Compound & Space group & Case & Theory & Remark & Result \\
\hline
As4 In8 P3 Sb1 & R3m & neutral missing P atom (site 1 of 3), 48 atoms per supercell & DFT (LDA) & doubtful & total spin magnetic moment of the cell 0.000 μ_B; maximum local spin moment 0.000 μ_B \\
Na2 Ni1 O4 Pb1 & P2/m & F dopant on an O site (next to 3 Na, 2 Ni and 1 Pb), doped with 25% fluorine & LDA+U & - & total spin magnetic moment of the cell 0.999 μ_B; maximum local spin moment 0.315 μ_B \\
SrS2 & C2/c & Cl substituting for S, 1 in 16 & r2SCAN+rVV10 & doubtful & total spin magnetic moment of the cell 0.333 μ_B; maximum local spin moment 0.116 μ_B \\
O6 Sn1 Sr2 Zr1 & P2$_{1}$/c & Bi dopant on a Sn site, 1 of 4 replaced & DFT-PBEsol & doubtful & total spin magnetic moment of the cell 0.109 μ_B; maximum local spin moment 0.018 μ_B \\
Ga1 Li1 O2 & I$\bar{4}$2d & neutral missing Li atom, 32 atoms per supercell & mTASK & - & total spin magnetic moment of the cell 1 μ_B; maximum local spin moment 0.233 μ_B \\
Au14 Ge1 Mn1 & Amm2 & neutral missing Au atom (site 4 of 7), 32 atoms per supercell & DFT-PBEsol & doubtful & total spin magnetic moment of the cell 8.171 μ_B \\
Al4 C1 O4 & Cmc2$_{1}$ & Cl dopant on a C site, 1 of 4 replaced & DFT (r2SCAN) & - & total spin magnetic moment of the cell 1 μ_B; maximum local spin moment 0.054 μ_B \\
LiSr3TaO6 & R-3c & Mg substituting for Li, 1 in 4 & DFT-PBEsol & doubtful: the moment doesn't fit the electron count, so bands are partly filled on this k-mesh & total spin magnetic moment of the cell 0.585 μ_B; maximum local spin moment 0.047 μ_B \\
CrPt6In & P4/mmm & neutral C interstitial, 32-atom cell & WC & doubtful & total spin magnetic moment of the cell 10.37 μ_B \\
In1 Ni6 Sn1 & P4/mmm & neutral missing In atom, 32 atoms per supercell & DFT (r2SCAN) & doubtful & total spin magnetic moment of the cell 7.061 μ_B \\
Bi2 O6 Pd1 Sr1 & R3 & Lu dopant on a Sr site, 1 of 4 replaced & MVS & - & total spin magnetic moment of the cell 1.001 μ_B; maximum local spin moment 0.262 μ_B \\
Al7 Ga1 P8 & P$\bar{4}$2m & neutral missing Al atom (site 2 of 4), 64 atoms per supercell & PBEsol+SOC & - & total spin magnetic moment of the cell 2.996 μ_B; maximum local spin moment 0.252 μ_B; highest atom-resolved orbital moment m$_{L}$ in absolute value 0.001 μ_B \\
hexagonal Gd$_{2}$O$_{3}$ & - & Na dopant on a Gd site, doped with 16.7% sodium & DFT-PBEsol & - & total spin magnetic moment of the cell 33 μ_B; maximum local spin moment 6.770 μ_B \\
Cu2ZnSnSe4 & I-42m & Rh substituting for Cu, 25% Rh & MN15-L & - & total spin magnetic moment of the cell 2.042 μ_B; maximum local spin moment 1.325 μ_B \\
As1 In6 N4 P1 & P3m1 & neutral missing In atom (site 3 of 6), 36 atoms per supercell & PBE0 & doubtful: the moment doesn't fit the electron count, so bands are partly filled on this k-mesh & total spin magnetic moment of the cell 1.5 μ_B; maximum local spin moment 0.178 μ_B \\
Ca1 Rb2 S4 Zn2 & C2/m & In dopant on a Zn site, 1 of 8 replaced & DFT (LDA) & doubtful: the moment doesn't fit the electron count, so bands are partly filled on this k-mesh & total spin magnetic moment of the cell 0.742 μ_B; maximum local spin moment 0.320 μ_B \\
Al4 O10 Ti1 Zr1 & Amm2 & neutral missing Al atom (site 1 of 2), 48 atoms per supercell & TASK & - & total spin magnetic moment of the cell 3 μ_B; maximum local spin moment 0.733 μ_B \\
WO3 & Pm-3m & Ir substituting for W, 1 in 8 & r2SCAN+rVV10 & doubtful: the moment doesn't fit the electron count, so bands are partly filled on this k-mesh & total spin magnetic moment of the cell 2.333 μ_B; maximum local spin moment 0.874 μ_B \\
Cs1 N2 V1 & Fd$\bar{3}$m & Zr dopant on a vanadium site, 1 of 8 replaced & DSH & doubtful & total spin magnetic moment of the cell 1 μ_B \\
MnSe & Pmm2 & Ag substituting for Mn (7-fold site), 1 in 12 & DFT-PBEsol & doubtful: the moment doesn't fit the electron count, so bands are partly filled on this k-mesh & total spin magnetic moment of the cell 4.125 μ_B; maximum local spin moment 3.715 μ_B \\
antifluorite Li$_{6}$CoO$_{4}$ & - & S dopant on an O site, 1 of 16 replaced & TASK & - & total spin magnetic moment of the cell 12 μ_B; maximum local spin moment 2.620 μ_B \\
Cl8 Cr1 Li5 & Cmmm & neutral missing Cl atom (next to 5 Li), 28 atoms per supercell & MS1 & - & total spin magnetic moment of the cell 7 μ_B; maximum local spin moment 3.336 μ_B \\
SrRu2O6 & P-31m & F substituting for O, 1 in 18 & DFT (LDA) & - & total spin magnetic moment of the cell 1.02 μ_B; maximum local spin moment 0.477 μ_B \\
La2 O6 Sr1 Zr1 & R3 & neutral missing La atom (site 1 of 2), 70 atoms per supercell & r2SCAN+D3(BJ) & - & total spin magnetic moment of the cell 3 μ_B; maximum local spin moment 0.588 μ_B \\